DFT results

crystal & case & functional & remark & result \\
\hline
amorphous ternary oxide containing gallium and zinc in a mole ratio of 1 to 2 & Ga atom (bonded to 4 O; to 5 O without the defect; 2.11 Å from the defect) at an O vacancy (charge +2; the missing O was bonded to 1 Ga and 3 Zn; nearest metals Ga at 2.1 Å, Zn at 2.4 Å, Zn at 2.4 Å, Zn at 2.6 Å and Zn at 3.3 Å) & LAK on r2SCAN geometries & such values missed their lab check; a learned potential made the glass; includes a lasting rearrangement of the glass & NQCC C_Q for Ga-71 22.8 MHz \\
amorphous In-Ga-Zn-O (In:Ga:Zn = 3:2:1) & Ga atom (bonded to 4 O; 3.55 Å from the defect) at interstitial H (charge +1; as a hydroxyl; nearest metals Ga at 2.3 Å, Zn at 2.5 Å, Ga at 2.7 Å, In at 2.7 Å and Ga at 3.0 Å) & r2SCAN & such values missed their lab check; a learned potential made the glass & NQCC C_Q for Ga-71 20.6 MHz; electric-field-gradient (EFG) asymmetry η 0.59 \\
amorphous ternary oxide containing gallium and zinc in a mole ratio of 1 to 1 & Ga atom (bonded to 4 O; 3.84 Å from the defect) at an O vacancy holding one H (charge +1; as H on metal; the missing O was bonded to 1 Ga and 3 Zn; nearest metals Zn at 2.0 Å, Zn at 2.0 Å, Ga at 2.1 Å, Zn at 2.1 Å and Ga at 3.2 Å) & HSE06 on r2SCAN geometries & such values missed their lab check; a learned potential made the glass & NQCC C_Q for Ga-71 -14.3 MHz \\
amorphous ternary oxide containing indium and gallium in a mole ratio of 1 to 5 & Ga atom (bonded to 4 O; 3.03 Å from the defect) at interstitial H (charge -1; as a hydroxyl; nearest metals Ga at 2.5 Å, Ga at 2.6 Å, Ga at 2.8 Å, Ga at 3.0 Å and Ga at 3.2 Å) & r2SCAN & such values missed their lab check; a learned potential made the glass; metals trap two of the electrons, and in HSE06 such forms are almost never as stable as charge +1; includes a lasting rearrangement of the glass & NQCC C_Q for Ga-71 -8.0 MHz; electric-field-gradient (EFG) asymmetry η 0.62 \\
amorphous In-Ga-Zn-O (In:Ga:Zn = 1:4:1) & Ga atom (bonded to 4 O; 2.64 Å from the defect) at an O vacancy holding two H (charge 0; as two H on metals; the missing O was bonded to 1 In, 1 Ga and 1 Zn; nearest metals Ga at 1.7 Å, Zn at 2.1 Å, In at 2.3 Å, Ga at 3.3 Å and Ga at 3.7 Å) & r2SCAN & such values missed their lab check; a learned potential made the glass & NQCC C_Q for Ga-71 -13.5 MHz; electric-field-gradient (EFG) asymmetry η 0.66 \\
amorphous ternary oxide containing gallium and zinc in a mole ratio of 5 to 1 & Ga atom (bonded to 5 O; to 4 O without the defect; 2.47 Å from the defect) at interstitial H (charge -1; as a hydroxyl; nearest metals Zn at 2.5 Å, Ga at 2.5 Å, Ga at 2.5 Å, Ga at 2.6 Å and Ga at 2.8 Å) & r2SCAN & such values missed their lab check; a learned potential made the glass; metals trap two of the electrons; includes a lasting rearrangement of the glass & NQCC C_Q for Ga-71 15.1 MHz; electric-field-gradient (EFG) asymmetry η 0.42 \\
amorphous In-Ga oxide (In:Ga = 1:2) & Ga atom (bonded to 5 O; 2.36 Å from the defect) at interstitial H (charge -1; as a hydroxyl; nearest metals Ga at 2.4 Å, Ga at 2.6 Å, In at 2.6 Å, Ga at 2.7 Å and In at 3.0 Å) & HSE06 on r2SCAN geometries & such values missed their lab check; a learned potential made the glass; metals trap two of the electrons, and in HSE06 such forms are almost never as stable as charge +1 & NQCC C_Q for Ga-71 11.3 MHz \\
amorphous Ga-Zn oxide (Ga:Zn = 2:1) & Ga atom (neighbours O at 1.83, 1.85 and 1.86 Å; H at 1.59 Å; nearest metal Ga at 2.87 Å; 1.59 Å from the defect) at an O vacancy holding two H (charge +2; as one H on metal and a hydroxyl; the missing O was bonded to 2 Ga and 1 Zn; nearest metals Ga at 1.7 Å, Zn at 2.0 Å, Ga at 2.5 Å, Zn at 2.9 Å and Ga at 3.1 Å) & r2SCAN & such values missed their lab check; a learned potential made the glass; includes a lasting rearrangement of the glass; the sign means little, as η is near 1 & NQCC C_Q for Ga-71 9.9 MHz; electric-field-gradient (EFG) asymmetry η 0.90 \\